compound & space group & system & functional & remark & result \\
\hline
monoclinic Hf$_2$TiPd$_4$As$_4$ & Pm, #6 & silicon replacing arsenic (SiAs) (next to 2 Hf, 4 Pd and 1 Ti), 1 in 16 & SCAN+rVV10 & - & calculated highest occupied to lowest unoccupied eigenvalue gap 0.000 eV \\
orthorhombic ordered Mg$_{0.5}$Zn$_{0.5}$Ag$_2$SiS$_4$ & Amm2, #38 & - & hybrid DFT (HSE06) & - & calculated bandgap 2.42 eV \\
9R-barium metasilicate & - & - & evGW@r²SCAN & - & calculated bandgap 6.33 eV \\
tetragonal CoPtCuAl$_5$ & P4mm, #99 & (110) facet, 10.0 Å film & DFT (r2SCAN) & - & D(E) averaged from about 0.2 eV below to about 0.2 eV above E$_F$ 0.350 states/eV per atom; spin polarization P close to the Fermi level 2.84 %; max. atomic spin moment m$_s$ 1.187 Bohr magnetons \\
monoclinic Tl$_3$In$_2$I$_5$ & C2/m, #12 & (100) facet, 14.0 Å film & DFT (r2SCAN) & doubtful: the cells may differ in a second way, such as a distortion that only some of them made, so their differences needn't come from the stated change & CBM depth below vacuum 3.20 eV \\
hexagonal ZrCuSn & P$\bar{6}$m2, #187 & (11$\bar{2}$0) facet, 6.6 Å film & DFT-PBEsol & - & electron work function 4.28 eV \\
trigonal ordered In$_{2.5}$Al$_{0.5}$NAs$_2$ & P3m1, #156 & neutral vacant nitrogen site (VN) (4-fold site), 36-atom cell, from the pure elements & hybrid DFT (HSE06) & doubtful: it includes the strain energy of another functional's geometry & E$_f$ -0.38 eV \\
rhombohedral Rb$_3$KZnP$_2$ & R3m, #160 & - & DFT (r2SCAN) & - & lattice parameter along the a axis 5.864 Å; unit-cell parameter c 26.37 Å \\